Simulation summary

Formula	Space group	System	Method	Remark	Result
Li3CaMnN3	R-3	Cu substituting for Ca, 1 in 4	DFT (PBEsol)	doubtful: the moment doesn't fit the electron count, so bands are partly filled on this k-mesh	total magnetic moment per cell 0.880 Bohr magnetons; largest single-site spin moment (m_max) 1.536 Bohr magnetons
In3Al2As2Sb3	Cm	neutral Sb-on-In antisite (next to 1 As and 3 Sb), 30-atom cell	RPBE	doubtful	total magnetic moment per cell 0.182 Bohr magnetons; largest single-site spin moment (m_max) 0.029 Bohr magnetons
SnSb₂Te₄	-	point defect Ti_Sb in a sheet, site fraction 1/8	DFT (PBEsol)	doubtful: the moment doesn't fit the electron count, so bands are partly filled on this k-mesh	total magnetic moment per cell 0.875 Bohr magnetons; largest single-site spin moment (m_max) 0.684 Bohr magnetons
ordered Hf₀.₅Zr₀.₅GeO₄	I4̄, no. 82	point defect Sb_Ge (site 2 of 2), site fraction 1/4	DFT (PBEsol)	-	total magnetic moment per cell 0.905 Bohr magnetons; largest single-site spin moment (m_max) 0.219 Bohr magnetons
LiBa3Ru2O9	P63/mmc	Pt substituting for Ru, 1 in 4	r2SCAN meta-GGA	not the ground state	total magnetic moment per cell 6 Bohr magnetons; largest single-site spin moment (m_max) 1.186 Bohr magnetons
ordered W₀.₂₅Mo₀.₇₅STe	P3m1, no. 156	point defect P_S (site 3 of 4), site fraction 1/16	r2SCAN meta-GGA	doubtful	total magnetic moment per cell 0.211 Bohr magnetons; largest single-site spin moment (m_max) 0.031 Bohr magnetons
Ge2SiN4	I-42d	Al substituting for Ge, 1 in 8	DFT (PBEsol)	-	total magnetic moment per cell 0.999 Bohr magnetons; largest single-site spin moment (m_max) 0.063 Bohr magnetons
ScSbS₃	-	point defect Pb_Sc in a sheet, 25% Pb-doped	DFT (PBEsol)	doubtful: the moment doesn't fit the electron count, so bands are partly filled on this k-mesh	total magnetic moment per cell 0.556 Bohr magnetons; largest single-site spin moment (m_max) 0.071 Bohr magnetons
Mg5ZnO6	Cmmm	neutral Mg vacancy (site 3 of 3), 24-atom cell	MS2	doubtful	total magnetic moment per cell 1.917 Bohr magnetons
olivine-type Mn₂SiS₄	Pnma, no. 62	point defect Sb_Si, site fraction 1/4	LAK	not the ground state	total magnetic moment per cell 39 Bohr magnetons; largest single-site spin moment (m_max) 4.526 Bohr magnetons
cubic gallium phosphide	-	neutral point defect V_P, periodic cell with 32 atoms	DFT-LDA	doubtful	total magnetic moment per cell 0.000 Bohr magnetons; largest single-site spin moment (m_max) 0.000 Bohr magnetons
Si5GeN8	Cc	C substituting for N (site 5 of 8), 1 in 16	DFT (PBE)	-	total magnetic moment per cell 0.999 Bohr magnetons; largest single-site spin moment (m_max) 0.373 Bohr magnetons
GeLuScTiO₆	R3, no. 146	point defect Hf_Lu, site fraction 1/4	DFT-LDA	-	total magnetic moment per cell 0.995 Bohr magnetons; largest single-site spin moment (m_max) 0.189 Bohr magnetons
Ga₃SbAs₂	P3m1, no. 156	neutral point defect V_Sb, periodic cell with 24 atoms	r2SCAN meta-GGA	doubtful	total magnetic moment per cell 0.444 Bohr magnetons; largest single-site spin moment (m_max) 0.058 Bohr magnetons
Sr₂CaO₃	P3̄m1, no. 164	point defect N_O (next to 3 Ca and 3 Sr), -2.4% (0001) biaxial strain ({111} of the parent cubic lattice), 1 out of 12 replaced	HSE06 hybrid DFT	doubtful	total magnetic moment per cell 1 Bohr magnetons
ordered In₂S₂.₅Se₀.₅	C2, no. 5	point defect Cd_In (site 2 of 2), site fraction 1/16	r2SCAN meta-GGA	-	total magnetic moment per cell 1 Bohr magnetons; largest single-site spin moment (m_max) 0.137 Bohr magnetons
AlN	Fm-3m	neutral N vacancy, 32-atom cell	DFT (PBE)	-	total magnetic moment per cell 1 Bohr magnetons; largest single-site spin moment (m_max) 0.032 Bohr magnetons
LiC	Immm, no. 71	point defect N_C, doped at 1 in 16, biaxially strained by -1.5% in the (100) plane	DFT (PBE)	doubtful	total magnetic moment per cell 0.185 Bohr magnetons; largest single-site spin moment (m_max) 0.020 Bohr magnetons
ordered Cs₀.₂₅Rb₀.₇₅H	Pm3̄m, no. 221	neutral point defect V_Rb, periodic cell with 32 atoms	r2SCAN meta-GGA	doubtful: the moment doesn't fit the electron count, so bands are partly filled on this k-mesh	total magnetic moment per cell 0.733 Bohr magnetons; largest single-site spin moment (m_max) 0.110 Bohr magnetons
rock-salt PbSe	Fm-3m	neutral Pb vacancy, 32-atom cell	r2SCAN meta-GGA	-	total magnetic moment per cell 0.000 Bohr magnetons; largest single-site spin moment (m_max) 0.000 Bohr magnetons
ordered MgGe₀.₅Si₀.₅O₃	R3, no. 146	neutral point defect Mg_Ge, periodic cell with 40 atoms	DFT (PBE)	-	total magnetic moment per cell 2 Bohr magnetons; largest single-site spin moment (m_max) 0.150 Bohr magnetons
ordered InAs₀.₂Sb₀.₈	I4̄m2, no. 119	point defect Ti_In (site 3 of 3), 20% Ti-doped	DFT (PBE)	-	total magnetic moment per cell 0.919 Bohr magnetons; largest single-site spin moment (m_max) 0.762 Bohr magnetons
ordered MoSe₁.₅Te₀.₅	P3̄m1, no. 164	neutral point defect V_Mo (next to 6 Se), periodic cell with 36 atoms	PBE+D3(BJ)	doubtful: the moment doesn't fit the electron count, so bands are partly filled on this k-mesh	total magnetic moment per cell 0.751 Bohr magnetons; largest single-site spin moment (m_max) 0.093 Bohr magnetons
magnesium metavanadate	C2/m, no. 12	neutral point defect v_O (3-fold site), periodic cell with 27 atoms	r2SCAN meta-GGA	-	total magnetic moment per cell 2 Bohr magnetons; largest single-site spin moment (m_max) 1.530 Bohr magnetons